Within r²SCAN+U+rVV10, TlCaFeCl5 (C2/c) is found to have an energy separation to the next valence band of the same spin of 0.71 eV. Within DFT (r2SCAN), Ca2Ag2Al (C2/m) is found to have a plasma energy of 3.61 eV, a √⟨v_F²⟩ of 4.34 ×10⁵ m/s, an electrical resistivity times electron MFP of 17.9 ×10⁻¹⁶ Ω m², a minimum unscreened plasma frequency of 2.88 eV, a highest plasma frequency ωp in any direction of 4.00 eV and a ρλ product along the best axis of 15.4 ×10⁻¹⁶ Ω m². RbKZnPb (Amm2) was studied in DFT (r2SCAN), where its energy separation ΔE to the next valence band equals 0.50 eV. Sr2NiIr3Sb4 (P-4m2) was studied in DFT (r2SCAN), where its occupation n_5p per Sb atom equals 3.6 and its occupied Sb 5p band center relative to the Fermi level equals -3.97 eV. Within r²SCAN+rVV10, TaVSe4 (C2/m) (remark: metallic, and in good metals electrons carry most of the heat) is found to have a ratio of bulk modulus to shear modulus of 1.42, a compressional wave velocity of 3.22 km/s, a transverse acoustic velocity of 1.94 km/s, a vm of 2.15 km/s, a TD of 229 K and a minimum lattice contribution to the thermal conductivity of 0.51 W/m-K. Within DFT (r2SCAN), CuAu6Zn3 (P21/m) is found to have a plasma energy of 6.96 eV, a √⟨v_F²⟩ of 10.7 ×10⁵ m/s, an electrical resistivity times electron MFP of 11.4 ×10⁻¹⁶ Ω m², a minimum unscreened plasma frequency of 6.12 eV, a highest plasma frequency ωp in any direction of 8.26 eV and a ρλ product along the best axis of 8.55 ×10⁻¹⁶ Ω m². K2NaScF6 (I4/m) was studied in DFT (r2SCAN), where its electric field gradient Vzz at K equals -1.20 ×10²¹ V/m², its ηQ(K) equals 0.00, its magnitude of the K quadrupole coupling constant equals 1.74 MHz, its highest K NQR frequency equals 0.872 MHz, its electric field gradient Vzz at Na equals 0.09 ×10²¹ V/m² and its ηQ(Na) equals 0.00. Within DFT (r2SCAN), Eu3Pt7B2 (R-3m) is found to have a ratio of absorption cross-section to particle volume for a small sphere suspended in water at wavelengths of 400 to 700 nm of 18 μm²/μm³ and a ratio of absorption cross-section to particle volume for a small sphere suspended in water at wavelengths of 700 to 1350 nm of 4.1 μm²/μm³. SnNb3O6 (P63/mcm) was studied in DFT (r2SCAN), where its reflectivity for light of wavelength 450 nm equals 32 %, its reflectivity for light of wavelength 550 nm equals 26 %, its reflectivity for light of wavelength 633 nm equals 26 % and its reflectivity for light of wavelength 650 nm equals 27 %. Rb6AuH2Cl3 (C2/m) was studied in r²SCAN+rVV10, where its calculated lowest direct bandgap including spin-orbit interaction equals 3.10 eV. In3SnBr5 (P212121) was studied in r²SCAN+rVV10, where its ratio of bulk modulus to shear modulus equals 2.80, its compressional wave velocity equals 2.47 km/s, its transverse acoustic velocity equals 1.22 km/s, its vm equals 1.36 km/s, its TD equals 129 K and its minimum lattice contribution to the thermal conductivity equals 0.27 W/m-K. Nb12CuSn3 (Pmmm) was studied in DFT (r2SCAN), where its unscreened free-carrier plasma energy ħω_p equals 2.69 eV, its lowest unscreened intraband plasma energy over electric-field directions equals 2.48 eV, its lowest plasmon excitation energy equals 18.88 eV, its localized surface plasmon resonance quality factor −ε1/ε2 at 633 nm equals 0.16, its total solar absorptance of an opaque surface equals 37 % and its visible light transmittance of a 10 nm film equals 18 %.